Relaxed structures from a DFT study of these cases:
- an O vacancy with 2 N in place of 2 O beside it near the interface of amorphous SiO2 on amorphous InGaZnO4
- an O vacancy near the interface of amorphous SiO2 on amorphous InGaZnO4

They can include metastable forms and reference structures, such as a clean host or a free molecule. Learned potentials proposed many of the starting structures, and made any amorphous part.

A periodic cell (Ga20In20N2O147Si35Zn20, charge +2), relaxed in r2SCAN:
244
Lattice="11 0 0 0 11 0 0 0 26.3236" pbc="T T T"
O 7.635 9.999 0.126
Si 9.334 10.12 0.053
O 4.707 10.3 0.166
O 9.784 0.575 0.449
O 6.749 1.917 0.536
Zn 0.473 5.801 0.51
O 1.543 7.494 0.506
Ga 6.291 0.166 0.728
Zn 8.852 2.157 0.655
O 2.14 2.521 0.747
O 4.643 3.762 0.655
O 2.03 10.434 0.822
In 5.419 5.823 0.953
O 9.584 6.041 0.999
O 6.695 7.472 1.137
O 10.019 9.06 1.103
Ga 0.891 8.803 1.833
In 8.69 7.598 1.909
Zn 3.002 3.916 1.972
In 1.869 1.045 2.202
O 9.056 3.317 2.172
O 1.08 4.789 2.153
O 6.046 10.836 2.495
Zn 4.574 9.46 2.578
O 4.293 5.47 2.691
Ga 10.702 3.69 2.837
O 2.667 8.52 2.771
O 10.896 7.596 3.087
O 5.981 2.925 3.192
O 0.685 10.303 3.172
O 0.468 2.106 3.347
O 3.484 10.983 3.333
O 3.149 2.587 3.446
Zn 7.843 2.61 3.447
O 8.147 8.601 3.648
Zn 3.645 7.077 3.678
Ga 5.54 4.59 3.802
Zn 0.784 6.023 3.773
Zn 7.438 10.362 3.798
O 6.998 5.714 3.891
In 5.027 1.266 3.991
Ga 2.232 9.849 4.105
O 8.542 0.936 4.162
O 5.095 8.324 4.168
O 10.37 4.655 4.453
In 10.618 0.672 4.623
O 2.367 6.229 4.843
Zn 6.809 7.498 4.791
In 9.924 8.28 4.827
Ga 2.526 2.24 5.147
In 8.41 5.044 5.345
O 6.227 10.976 5.261
O 1.693 0.612 5.419
O 4.756 4.67 5.479
O 7.322 3.264 5.56
O 2.553 9.047 5.682
Zn 5.037 9.428 5.837
O 10.088 10.04 5.83
O 4.214 1.92 5.916
O 8.565 7.034 5.882
Ga 3.07 5.061 6.121
O 10.106 2.003 6.219
Zn 10.894 3.791 6.214
O 0.146 7.13 6.151
In 7.938 1.279 6.256
O 1.885 3.603 6.266
Ga 1.855 7.587 6.561
Ga 5.666 3.592 6.739
O 6.176 8.046 6.8
In 2.054 10.569 7.229
O 9.481 4.84 7.282
O 2.852 6.308 7.425
O 4.21 10.231 7.437
O 6.207 1.901 7.5
Ga 9.965 6.716 7.537
Ga 4.584 1.038 7.623
O 6.631 4.99 7.658
Zn 9.914 10.03 7.783
O 7.888 10.725 7.832
Ga 7.439 8.852 7.859
O 4.143 3.981 7.999
Zn 5.402 6.57 8.013
Zn 10.521 1.849 8.177
O 1.605 8.697 8.172
O 9.159 8.252 8.268
O 0.379 0.139 8.363
O 2.855 1.409 8.367
O 8.625 2.231 8.428
Ga 2.505 3.241 8.506
Ga 8.031 4.025 8.493
O 0.668 3.384 8.775
O 0.258 6.296 8.921
Ga 7.078 1.137 9.158
N 4.346 7.386 9.406
O 5.206 0.587 9.54
In 2.213 7.061 9.52
In 4.716 9.471 9.528
O 6.776 8.852 9.589
Ga 10.791 4.724 9.725
O 6.699 3.127 9.756
Zn 0.913 9.746 9.839
Zn 5.057 4.092 9.865
O 8.905 4.886 9.919
O 3.251 3.311 10.387
O 10.087 10.227 10.424
In 3.192 1.168 10.582
O 2.905 10.11 10.555
In 8.325 9.281 10.842
O 7.74 0.594 10.907
O 6.069 5.611 10.991
O 1.138 8.261 11.071
Ga 4.757 6.905 11.19
Ga 10.377 0.779 11.341
O 9.8 2.504 11.318
Ga 7.891 5.721 11.275
In 7.754 2.655 11.436
O 0.499 4.903 11.432
O 1.186 1.192 11.452
N 3.027 6.249 11.708
O 8.848 7.226 11.69
Zn 2.49 4.407 11.862
O 4.833 8.624 11.998
In 0.229 6.883 12.321
In 2.725 9.047 12.497
O 5.92 2.61 12.573
Zn 10.324 3.87 12.639
O 8.115 4.409 12.608
O 3.631 1.033 12.721
O 7.566 9.437 12.805
O 2.405 6.927 12.898
O 9.922 0.05 13.091
Zn 7.885 0.299 13.202
Si 5.026 1.505 13.384
In 1.556 1.417 13.476
Ga 5.759 9.235 13.499
O 2.458 3.366 13.552
Zn 8.505 7.881 13.58
O 10.418 8.402 13.615
O 5.929 0.202 13.651
O 10.374 5.555 13.749
O 1.329 10.288 13.726
Si 10.741 9.935 13.98
O 10.827 2.551 14.095
O 8.148 1.998 14.21
In 6.85 3.724 14.192
O 6.592 7.721 14.355
O 4.073 9.325 14.451
O 4.717 2.52 14.706
Si 9.508 2.454 15.021
Si 3.262 3.301 14.956
Si 9.77 5.446 15.225
O 6.225 5.223 15.304
O 9.031 3.984 15.423
O 8.568 6.557 15.397
Si 6.895 6.654 15.536
O 10.248 10.122 15.514
O 3.356 4.77 15.601
O 2.427 2.189 15.862
Si 4.071 9.779 16.012
O 9.761 1.56 16.323
O 10.964 5.546 16.271
O 5.41 10.658 16.266
O 2.759 10.675 16.366
O 7.928 10.726 16.653
Si 9.519 10.984 16.665
O 6.485 7.242 16.972
Si 2.57 1.097 17.117
O 4.166 8.563 17.054
Si 3.515 4.922 17.229
Si 6.519 0.151 17.321
O 6.362 1.765 17.506
O 4.537 3.717 17.507
O 2.006 4.758 17.8
Si 0.501 5.377 17.775
Si 5.129 7.518 17.822
O 4.21 6.199 17.879
O 1.244 1.182 17.999
O 3.834 1.349 18.087
O 10.145 10.647 18.102
Si 5.059 2.404 18.245
O 0.518 6.887 18.346
O 10.495 4.413 18.587
O 6.341 10.512 18.786
Si 0.053 0.671 18.977
O 5.653 8.043 19.265
O 10.098 1.911 19.373
O 2.548 8.023 19.654
O 5.409 2.801 19.76
Si 1.101 7.303 19.784
Si 10.301 3.434 19.866
Si 5.767 9.539 19.936
O 0.64 10.928 20.267
O 3.116 3.933 20.439
O 4.245 9.883 20.38
O 0.11 8.341 20.525
O 1.293 5.941 20.619
O 9.033 3.933 20.746
O 0.639 3.431 20.763
Si 4.663 3.736 20.852
O 5.272 5.237 20.947
Si 3.283 8.713 20.937
Si 1.77 4.497 21.138
Si 0.624 9.682 21.298
O 6.637 9.688 21.276
O 4.062 7.551 21.755
O 2.129 9.397 21.838
Si 5.054 6.334 22.127
O 4.79 2.991 22.268
Si 8.747 3.887 22.34
O 6.515 6.93 22.413
O 10.688 9.992 22.548
O 7.414 3.031 22.634
O 1.991 4.662 22.717
O 8.924 8.04 22.839
Si 6.644 10.312 22.797
O 5.968 0.781 22.859
O 10.088 3.325 23.041
O 8.56 5.382 23.002
Si 6.014 2.363 23.118
O 8.212 10.578 23.122
Si 7.896 6.86 23.215
O 4.431 5.543 23.422
Si 9.395 9.518 23.36
Si 2.96 5.038 23.942
O 5.966 9.325 23.859
Si 10.55 3.41 24.598
O 5.73 2.735 24.662
O 2.376 6.338 24.733
O 0.74 2.345 24.83
O 7.617 6.915 24.823
O 2.986 3.692 24.852
O 9.748 9.511 24.93
O 10.893 4.921 25.136
O 2.834 9.088 25.096
O 2.984 0.915 25.165
O 9.128 3.167 25.38
Si 2.241 2.364 25.456
In 6.213 8.425 25.643
In 8.703 5.258 25.672
Si 2.76 7.573 25.717
Si 3.124 10.469 25.932
Si 5.941 3.197 26.191
O 4.311 7.288 26.215
O 6.855 4.557 26.317

A periodic cell (Ga20In20N2O147Si35Zn20, charge +2), relaxed in r2SCAN:
244
Lattice="11 0 0 0 11 0 0 0 26.3236" pbc="T T T"
Si 9.341 10.093 0.088
O 4.743 10.285 0.114
O 7.647 9.988 0.18
O 9.82 0.546 0.465
O 6.761 1.898 0.47
Zn 8.877 2.128 0.544
Zn 0.484 5.798 0.515
O 1.561 7.487 0.503
O 4.674 3.737 0.609
Ga 6.288 0.157 0.742
O 2.156 2.524 0.725
O 2.074 10.426 0.817
In 5.423 5.797 0.915
O 9.585 6.024 0.983
O 6.667 7.462 1.14
O 10.021 9.033 1.142
Ga 0.899 8.764 1.849
In 8.656 7.569 1.881
Zn 3.018 3.888 1.961
O 9.069 3.285 2.081
In 1.872 1.034 2.175
O 1.088 4.773 2.156
O 6.024 10.824 2.509
Zn 4.579 9.432 2.648
O 4.293 5.438 2.665
Ga 10.691 3.673 2.794
O 2.676 8.493 2.807
O 10.925 7.553 3.089
O 5.983 2.871 3.206
O 0.678 10.282 3.152
O 0.451 2.086 3.317
Zn 7.833 2.524 3.278
O 3.472 10.966 3.335
O 3.143 2.551 3.434
O 8.12 8.575 3.628
Zn 3.655 7.028 3.686
Ga 5.543 4.55 3.781
Zn 0.801 5.974 3.788
Zn 7.401 10.33 3.827
O 6.989 5.695 3.857
In 4.991 1.243 4.046
O 8.495 0.931 4.147
Ga 2.214 9.862 4.11
O 5.088 8.288 4.242
O 10.315 4.64 4.401
In 10.579 0.663 4.588
Zn 6.791 7.469 4.806
In 9.904 8.263 4.774
O 2.367 6.229 4.903
Ga 2.458 2.228 5.128
In 8.382 5.015 5.303
O 6.199 10.937 5.3
O 1.617 0.593 5.428
O 4.746 4.608 5.43
O 7.264 3.281 5.65
O 2.573 9.098 5.697
O 10.043 10.022 5.775
O 4.09 1.781 5.947
O 8.537 7.021 5.859
Zn 5.002 9.384 5.941
O 1.774 3.648 6.102
O 0.143 7.163 6.126
O 10.074 1.965 6.213
Zn 10.833 3.757 6.16
Ga 3.098 4.995 6.211
In 7.895 1.301 6.25
Ga 1.895 7.56 6.405
Ga 5.638 3.632 6.79
O 6.087 7.999 6.96
O 9.457 4.853 7.255
In 1.99 10.584 7.26
O 3.061 6.487 7.363
O 6.099 1.903 7.536
Ga 9.924 6.734 7.472
O 4.151 10.161 7.572
Ga 4.512 0.98 7.682
O 6.538 5.021 7.735
Zn 9.872 10.018 7.701
O 3.922 4.036 7.763
O 7.842 10.709 7.818
Ga 7.385 8.835 7.944
Zn 5.219 6.53 8.15
Zn 10.481 1.841 8.2
O 1.545 8.722 8.178
O 9.138 8.255 8.261
O 0.287 0.103 8.426
O 8.585 2.278 8.361
O 2.811 1.388 8.49
Ga 7.992 4.077 8.478
Ga 2.54 3.223 8.608
O 0.699 3.359 8.811
O 0.302 6.273 8.795
Ga 7.02 1.169 9.106
In 2.189 7.083 9.335
O 5.158 0.57 9.619
Ga 10.8 4.744 9.653
O 6.766 8.839 9.7
In 4.694 9.413 9.715
O 6.778 3.155 9.784
N 4.251 7.234 9.764
O 8.939 4.958 9.881
Zn 0.926 9.663 9.916
O 3.373 3.378 10.417
Zn 5.26 3.917 10.589
O 7.798 0.592 10.703
In 3.19 1.152 10.705
O 2.876 10.091 10.709
O 10.283 10.167 10.806
In 8.315 9.52 10.891
O 1.337 8.059 11.12
O 10.005 2.464 11.287
O 0.565 5.017 11.341
O 6.176 5.604 11.288
Ga 8.023 5.767 11.322
In 7.99 2.566 11.363
Ga 4.798 6.82 11.544
Ga 10.624 0.774 11.633
Zn 2.389 4.462 11.727
O 1.349 1.35 11.791
O 8.869 7.333 11.777
O 4.887 8.633 12.143
O 6.088 2.685 12.33
In 0.157 6.953 12.356
O 8.357 4.369 12.519
Zn 10.499 3.86 12.637
In 2.76 8.982 12.663
O 3.734 1.314 12.756
N 3.586 5.839 12.763
O 7.513 9.7 12.858
O 2.53 6.826 13.208
O 9.951 0.136 13.334
Si 5.11 1.85 13.347
O 2.337 3.714 13.563
Zn 8.512 8.133 13.619
Ga 5.75 9.454 13.631
Zn 7.927 0.355 13.738
O 10.458 5.579 13.729
O 10.446 8.483 13.693
O 1.409 10.279 13.763
O 5.916 0.555 13.9
In 1.812 1.622 13.859
In 7.011 3.927 14.069
Si 3.6 4.558 14.127
Si 10.85 9.992 14.117
O 10.868 2.658 14.157
O 4.796 3.311 14.245
O 8.198 2.172 14.278
O 4.06 9.419 14.502
O 6.742 8.175 14.662
O 6.275 5.588 14.839
Si 9.575 2.59 15.098
Si 9.848 5.561 15.209
O 8.657 6.685 15.325
O 9.078 4.127 15.479
O 3.471 5.319 15.529
Si 7.002 6.831 15.529
O 10.406 10.159 15.673
O 2.426 1.724 15.783
Si 4.086 9.607 16.133
O 0.037 5.705 16.238
O 9.793 1.636 16.362
O 5.421 10.487 16.377
O 7.956 10.806 16.48
Si 9.552 0.058 16.708
O 2.775 10.309 16.739
O 4.333 8.221 16.901
Si 2.535 0.882 17.137
O 4.476 3.619 17.134
Si 3.577 4.947 17.115
O 6.651 6.98 17.081
Si 6.565 0.13 17.29
O 6.316 1.731 17.393
O 2.063 4.78 17.669
Si 0.59 5.455 17.725
Si 5.267 7.329 17.871
O 1.232 1.035 18.077
O 3.8 1.32 18.08
Si 4.985 2.413 18.059
O 4.372 6 18.055
O 9.985 10.732 18.211
O 0.644 6.948 18.332
O 10.558 4.508 18.53
O 6.569 10.501 18.773
Si 10.991 0.711 19.047
O 5.765 8.038 19.242
O 10.098 2.025 19.348
O 5.395 2.979 19.515
O 2.661 8.083 19.62
Si 10.341 3.542 19.816
Si 1.217 7.363 19.77
Si 5.917 9.537 19.897
O 4.395 9.922 20.31
O 0.48 0.02 20.405
O 3.153 3.974 20.421
O 0.225 8.393 20.518
O 1.399 6.011 20.619
O 0.678 3.506 20.706
Si 4.722 3.798 20.73
O 9.099 4.079 20.72
O 5.31 5.302 20.899
Si 3.393 8.796 20.888
Si 1.818 4.543 21.116
Si 0.691 9.723 21.337
O 6.755 9.665 21.261
O 4.127 7.626 21.746
O 2.249 9.537 21.755
O 4.927 2.983 22.103
Si 5.08 6.369 22.099
Si 8.82 3.938 22.309
O 6.546 6.93 22.425
O 7.519 3.03 22.573
O 1.992 4.661 22.707
O 10.847 9.875 22.681
O 6.082 0.788 22.81
O 8.965 8.027 22.848
Si 6.765 10.32 22.767
Si 6.104 2.377 23.027
O 10.173 3.377 22.989
O 8.585 5.388 23.059
O 8.34 10.587 23.078
Si 7.916 6.874 23.238
O 4.433 5.552 23.369
Si 9.47 9.485 23.389
O 6.09 9.351 23.848
Si 2.975 5.043 23.915
O 5.777 2.771 24.567
Si 10.598 3.418 24.556
O 2.39 6.335 24.719
O 0.774 2.34 24.802
O 3.018 3.692 24.823
O 7.633 6.935 24.844
O 9.732 9.46 24.975
O 10.928 4.912 25.144
O 2.847 9.084 25.081
O 3.014 0.915 25.154
O 9.156 3.154 25.297
Si 2.272 2.366 25.432
In 8.729 5.245 25.632
In 6.215 8.441 25.639
Si 2.772 7.569 25.703
Si 3.152 10.465 25.914
Si 5.966 3.188 26.115
O 4.322 7.279 26.193
O 6.882 4.544 26.278

A periodic cell (Ga20In20N2O147Si35Zn20, charge +2, net moment 2 μB), relaxed in r2SCAN:
244
Lattice="11 0 0 0 11 0 0 0 26.3236" pbc="T T T"
O 7.624 10.008 0.127
Si 9.32 10.117 0.056
O 4.703 10.305 0.132
O 9.79 0.572 0.433
O 6.745 1.918 0.525
Zn 0.463 5.806 0.489
O 1.527 7.501 0.484
Zn 8.847 2.15 0.606
O 4.637 3.758 0.636
Ga 6.274 0.169 0.724
O 2.127 2.532 0.716
O 2.023 10.442 0.792
In 5.402 5.824 0.935
O 9.574 6.036 0.984
O 6.675 7.474 1.123
O 9.995 9.058 1.111
Ga 0.868 8.796 1.821
In 8.664 7.586 1.896
Zn 2.984 3.913 1.952
O 9.03 3.307 2.131
O 1.059 4.784 2.129
In 1.84 1.051 2.164
O 6.018 10.831 2.488
Zn 4.552 9.457 2.576
O 4.266 5.463 2.669
Ga 10.673 3.684 2.801
O 2.642 8.522 2.757
O 10.88 7.587 3.072
O 0.658 10.309 3.135
O 5.959 2.905 3.18
O 0.434 2.1 3.313
O 3.455 10.994 3.295
O 3.12 2.593 3.432
Zn 7.816 2.565 3.379
Zn 3.622 7.07 3.646
O 8.111 8.584 3.64
Zn 0.756 6.003 3.745
Ga 5.517 4.574 3.775
Zn 7.387 10.338 3.806
O 6.971 5.707 3.859
In 4.987 1.261 3.994
Ga 2.203 9.876 4.073
O 8.498 0.917 4.153
O 5.066 8.312 4.165
O 10.335 4.644 4.42
In 10.581 0.667 4.589
O 2.334 6.237 4.833
Zn 6.765 7.48 4.785
In 9.889 8.262 4.801
Ga 2.478 2.252 5.128
In 8.384 5.024 5.296
O 6.174 10.957 5.264
O 1.648 0.621 5.403
O 4.738 4.648 5.45
O 7.273 3.264 5.581
O 2.549 9.088 5.649
O 10.118 10.015 5.799
O 4.153 1.897 5.915
O 8.523 7.02 5.872
Zn 4.979 9.407 5.85
Ga 3.066 5.042 6.116
O 0.12 7.099 6.122
In 7.896 1.276 6.247
O 10.077 1.98 6.201
O 1.832 3.634 6.222
Zn 10.847 3.773 6.19
Ga 1.85 7.58 6.404
Ga 5.641 3.586 6.73
O 6.087 8.005 6.838
In 1.975 10.582 7.222
O 9.425 4.827 7.256
O 3.007 6.438 7.311
O 6.136 1.882 7.503
Ga 9.907 6.7 7.491
O 4.143 10.195 7.473
Ga 4.52 1.008 7.617
O 6.532 4.963 7.74
Zn 9.869 9.992 7.727
O 7.843 10.682 7.808
Ga 7.382 8.807 7.871
O 4.047 4.019 7.952
Zn 5.215 6.572 7.998
O 1.523 8.69 8.105
Zn 10.467 1.816 8.167
O 9.12 8.228 8.261
O 0.296 0.096 8.41
O 2.807 1.402 8.388
O 8.569 2.222 8.377
Ga 2.47 3.229 8.543
Ga 7.996 4.02 8.486
O 0.63 3.342 8.771
O 0.241 6.248 8.859
Ga 7.026 1.136 9.119
In 2.152 7.057 9.307
O 5.154 0.57 9.557
N 4.23 7.308 9.555
O 6.716 8.799 9.61
In 4.663 9.445 9.559
Ga 10.784 4.69 9.708
O 6.684 3.107 9.781
Zn 5.073 4.14 9.794
O 8.911 4.859 9.917
Zn 0.918 9.674 9.864
O 3.257 3.355 10.4
In 3.212 1.18 10.608
O 2.85 10.113 10.574
O 10.181 10.108 10.643
O 7.746 0.549 10.792
In 8.262 9.385 10.828
O 6.082 5.616 11.024
O 1.301 8.079 11.075
O 9.803 2.456 11.333
Ga 7.903 5.686 11.282
Ga 4.795 6.905 11.306
Ga 10.437 0.75 11.401
In 7.755 2.574 11.438
O 0.559 4.918 11.402
O 1.222 1.235 11.511
O 8.867 7.204 11.697
Zn 2.482 4.387 11.899
O 4.861 8.675 12.005
In 0.071 6.898 12.221
N 3.31 6.126 12.317
In 2.765 9.098 12.523
O 5.955 2.582 12.607
Zn 10.347 3.85 12.619
O 8.15 4.361 12.6
O 3.671 0.995 12.754
O 7.6 9.471 12.842
O 2.529 6.933 13.046
O 9.963 0.084 13.2
Si 5.054 1.491 13.425
Zn 7.956 0.259 13.471
In 1.586 1.41 13.536
Ga 5.782 9.252 13.526
O 2.494 3.338 13.593
Zn 8.512 7.888 13.571
O 10.441 8.403 13.616
O 5.971 0.202 13.722
O 10.409 5.546 13.725
O 1.362 10.269 13.76
Si 10.777 9.92 14.029
O 10.862 2.585 14.109
In 6.883 3.728 14.194
O 8.183 2.015 14.296
O 6.592 7.698 14.328
O 4.103 9.327 14.481
O 4.747 2.51 14.74
Si 3.297 3.296 14.995
Si 9.566 2.483 15.063
Si 9.815 5.471 15.21
O 6.267 5.214 15.332
O 8.597 6.574 15.361
O 9.095 4.011 15.464
Si 6.923 6.656 15.527
O 3.39 4.78 15.611
O 10.294 10.074 15.572
O 2.458 2.2 15.917
Si 4.099 9.78 16.042
O 0.01 5.621 16.249
O 9.856 1.551 16.332
O 5.443 10.648 16.299
O 2.789 10.681 16.389
O 7.968 10.767 16.625
Si 9.568 10.986 16.689
O 6.525 7.273 16.954
O 4.186 8.557 17.076
Si 2.601 1.096 17.159
Si 3.543 4.936 17.239
Si 6.562 0.163 17.33
O 6.386 1.775 17.515
O 4.527 3.699 17.516
O 2.027 4.818 17.802
Si 0.522 5.435 17.762
Si 5.176 7.523 17.826
O 4.28 6.189 17.89
O 1.275 1.17 18.039
O 3.871 1.331 18.127
O 10.152 10.662 18.144
Si 5.082 2.404 18.261
O 0.526 6.94 18.347
O 10.508 4.459 18.553
O 6.423 10.514 18.792
Si 0.06 0.7 19.008
O 10.106 1.957 19.349
O 5.709 8.049 19.264
O 2.572 8.068 19.64
O 5.443 2.824 19.766
Si 10.31 3.482 19.836
Si 1.127 7.345 19.781
Si 5.823 9.545 19.934
O 0.618 10.982 20.322
O 3.134 3.946 20.419
O 4.298 9.901 20.359
O 0.144 8.378 20.538
O 1.333 5.977 20.601
O 0.65 3.473 20.727
O 9.042 3.98 20.717
Si 4.678 3.755 20.848
O 5.282 5.257 20.943
Si 3.316 8.749 20.922
Si 1.791 4.524 21.113
Si 0.651 9.714 21.324
O 6.683 9.691 21.278
O 4.075 7.575 21.74
O 2.174 9.45 21.823
Si 5.062 6.355 22.12
O 4.794 3.005 22.262
Si 8.753 3.913 22.311
O 6.522 6.952 22.404
O 7.42 3.054 22.598
O 10.734 9.983 22.596
O 2.002 4.676 22.694
O 5.997 0.796 22.831
O 8.933 8.053 22.828
Si 6.678 10.329 22.792
O 10.094 3.343 23.005
O 8.563 5.399 22.988
Si 6.029 2.377 23.098
O 8.247 10.598 23.119
Si 7.901 6.878 23.208
O 4.434 5.564 23.412
Si 9.413 9.52 23.37
Si 2.963 5.051 23.925
O 5.992 9.346 23.851
O 5.748 2.74 24.644
Si 10.548 3.42 24.565
O 2.367 6.346 24.713
O 0.74 2.356 24.793
O 2.989 3.702 24.828
O 7.618 6.927 24.814
O 9.736 9.489 24.943
O 2.981 0.925 25.137
O 10.885 4.928 25.114
O 2.827 9.095 25.071
O 9.123 3.167 25.338
Si 2.238 2.373 25.426
In 6.201 8.436 25.634
In 8.695 5.258 25.654
Si 2.748 7.582 25.698
Si 3.118 10.478 25.905
Si 5.94 3.2 26.177
O 4.297 7.295 26.199
O 6.85 4.561 26.304

A periodic cell (Ga20In20N2O147Si35Zn20, charge +4, net moment 2 μB), relaxed in r2SCAN:
244
Lattice="11 0 0 0 11 0 0 0 26.3236" pbc="T T T"
Si 9.338 10.114 0.06
O 7.639 10.009 0.15
O 4.679 10.295 0.209
O 9.825 0.551 0.496
O 6.768 1.919 0.544
Zn 8.888 2.134 0.508
Zn 0.474 5.811 0.459
O 1.55 7.492 0.498
Ga 6.281 0.166 0.725
O 2.115 2.527 0.717
O 4.662 3.748 0.652
O 1.998 10.414 0.798
In 5.419 5.821 0.918
O 9.585 6.025 0.986
O 6.676 7.481 1.133
O 10.015 9.037 1.101
Ga 0.879 8.811 1.793
Zn 3.013 3.904 1.921
In 8.666 7.587 1.871
In 1.816 1.043 2.143
O 9.117 3.277 2.062
O 1.092 4.792 2.123
Zn 4.525 9.494 2.526
O 6.015 10.869 2.503
O 4.291 5.478 2.675
Ga 10.717 3.69 2.789
O 2.644 8.533 2.774
O 10.903 7.607 3.09
O 0.647 10.332 3.14
Zn 7.842 2.509 3.189
O 3.431 0.013 3.306
O 6.016 2.924 3.257
O 0.516 2.145 3.397
O 3.175 2.627 3.432
Zn 3.639 7.082 3.631
O 8.123 8.601 3.628
Zn 0.794 6.02 3.69
Ga 5.529 4.598 3.786
Zn 7.389 10.354 3.796
O 6.988 5.725 3.853
In 4.974 1.282 3.983
O 8.495 0.952 4.14
Ga 2.189 9.88 4.077
O 5.064 8.352 4.169
O 10.347 4.663 4.408
In 10.573 0.677 4.584
Zn 6.769 7.506 4.737
O 2.34 6.25 4.849
In 9.891 8.269 4.796
Ga 2.44 2.259 5.08
O 6.187 -0.001 5.271
In 8.408 5.046 5.262
O 1.629 0.631 5.426
O 4.761 4.707 5.473
O 7.277 3.351 5.726
O 2.481 9.101 5.674
Zn 5.004 9.443 5.835
O 10.096 10.027 5.798
O 4.118 1.915 5.903
O 8.511 7.038 5.883
Ga 3.071 5.031 6.128
In 7.867 1.322 6.223
O 10.063 1.998 6.196
O 1.822 3.631 6.232
Zn 10.834 3.783 6.164
O 0.101 7.132 6.173
Ga 1.849 7.548 6.36
Ga 5.64 3.62 6.746
O 6.067 8.031 6.863
In 1.924 10.586 7.225
O 9.42 4.862 7.281
O 2.966 6.434 7.337
O 6.093 1.898 7.52
Ga 9.874 6.732 7.51
O 4.125 10.208 7.452
Ga 4.481 1.026 7.574
Zn 9.829 10.02 7.712
O 7.809 10.692 7.803
O 3.998 4.026 7.918
O 6.442 4.964 7.9
Ga 7.358 8.825 7.896
Zn 5.183 6.607 7.965
Zn 10.439 1.827 8.156
O 1.52 8.732 8.193
O 9.094 8.255 8.299
O 0.248 0.108 8.437
O 2.78 1.39 8.397
O 8.548 2.232 8.351
Ga 2.439 3.212 8.482
Ga 7.996 4.026 8.48
O 0.618 3.354 8.769
O 0.214 6.311 8.945
Ga 7.002 1.155 9.1
In 2.139 7.08 9.32
N 4.207 7.338 9.54
In 4.63 9.483 9.501
O 5.121 0.577 9.569
O 6.683 8.797 9.645
Zn 5.11 4.135 9.707
Ga 10.786 4.697 9.701
O 6.699 3.079 9.817
O 8.926 4.842 9.925
Zn 0.926 9.68 9.887
O 3.267 3.37 10.363
In 3.216 1.2 10.614
O 2.832 10.128 10.581
O 7.762 0.528 10.726
O 10.236 10.05 10.749
In 8.255 9.425 10.83
O 6.113 5.624 11.004
Ga 4.93 6.974 11.205
O 9.815 2.428 11.341
Ga 7.922 5.643 11.291
O 1.456 7.999 11.278
O 0.586 4.928 11.399
Ga 10.471 0.732 11.46
In 7.765 2.51 11.467
O 1.248 1.255 11.573
O 8.838 7.197 11.695
Zn 2.42 4.268 11.859
O 4.842 8.645 12.036
In 10.954 6.921 12.167
N 3.476 6.016 12.395
In 2.797 9.215 12.547
O 5.968 2.536 12.612
Zn 10.341 3.838 12.622
O 8.154 4.328 12.599
O 3.68 0.948 12.767
O 7.598 9.473 12.848
O 9.959 0.085 13.245
O 2.943 6.706 13.267
Si 5.061 1.463 13.442
Zn 7.965 0.205 13.633
In 1.601 1.412 13.617
O 2.535 3.343 13.572
Zn 8.492 7.893 13.6
O 10.425 8.399 13.617
Ga 5.778 9.24 13.554
O 10.414 5.552 13.699
O 5.97 0.173 13.763
O 1.353 10.266 13.776
O 10.876 2.595 14.113
Si 10.77 9.906 14.058
In 6.884 3.702 14.208
O 8.197 2.016 14.287
O 6.562 7.696 14.328
O 4.054 9.315 14.453
O 4.761 2.503 14.739
Si 3.315 3.292 14.998
Si 9.577 2.486 15.069
Si 9.814 5.48 15.193
O 6.24 5.207 15.292
O 8.574 6.568 15.313
O 9.098 4.017 15.443
Si 6.9 6.641 15.522
O 3.36 4.778 15.605
O 10.292 10.049 15.598
O 2.451 2.131 15.838
Si 4.059 9.726 16.045
O -0.001 5.653 16.232
O 9.856 1.536 16.319
O 5.418 10.568 16.3
O 2.756 10.631 16.384
O 7.944 10.771 16.558
Si 9.547 10.978 16.698
O 6.513 7.244 16.951
O 4.148 8.463 17.023
Si 2.57 1.055 17.142
Si 3.516 4.915 17.245
Si 6.541 0.129 17.314
O 6.338 1.737 17.482
O 4.463 3.635 17.453
O 1.998 4.814 17.788
Si 0.5 5.454 17.756
Si 5.16 7.484 17.83
O 4.3 6.128 17.915
O 1.228 1.156 17.988
O 3.834 1.292 18.109
Si 5.044 2.373 18.245
O 10.096 10.67 18.163
O 0.525 6.953 18.343
O 10.475 4.477 18.525
O 6.451 10.486 18.779
Si 0.032 0.711 19.005
O 5.693 8.043 19.248
O 10.09 1.979 19.329
O 2.575 8.071 19.63
O 5.415 2.834 19.731
Si 10.296 3.504 19.817
Si 1.125 7.359 19.78
Si 5.826 9.535 19.93
O 0.617 0.004 20.309
O 4.301 9.907 20.334
O 3.135 3.972 20.417
O 0.144 8.401 20.526
O 1.324 5.994 20.608
O 0.649 3.491 20.688
O 9.035 4.006 20.705
Si 4.68 3.77 20.837
O 5.297 5.267 20.934
Si 3.318 8.759 20.91
Si 1.783 4.536 21.107
Si 0.654 9.734 21.314
O 6.674 9.675 21.281
O 4.084 7.589 21.732
O 2.178 9.469 21.808
Si 5.063 6.363 22.113
O 4.811 3.018 22.25
Si 8.759 3.924 22.299
O 6.519 6.959 22.424
O 7.436 3.055 22.598
O 10.737 10.001 22.588
O 1.988 4.662 22.696
O 5.997 0.802 22.812
O 8.941 8.059 22.835
Si 6.674 10.334 22.788
O 10.12 3.362 22.968
O 8.568 5.401 23.004
Si 6.04 2.381 23.085
O 8.242 10.6 23.117
Si 7.909 6.883 23.208
O 4.424 5.566 23.399
Si 9.418 9.533 23.36
Si 2.962 5.04 23.916
O 5.98 9.379 23.875
Si 10.565 3.424 24.526
O 5.765 2.727 24.644
O 2.369 6.325 24.729
O 0.743 2.349 24.784
O 2.999 3.691 24.831
O 7.633 6.934 24.822
O 9.744 9.516 24.938
O 10.893 4.922 25.108
O 2.839 9.082 25.079
O 2.981 0.91 25.162
O 9.123 3.169 25.277
Si 2.239 2.366 25.418
In 8.713 5.258 25.631
In 6.222 8.425 25.621
Si 2.763 7.567 25.697
Si 3.111 10.461 25.917
Si 5.96 3.195 26.17
O 4.313 7.287 26.198
O 6.872 4.555 26.31
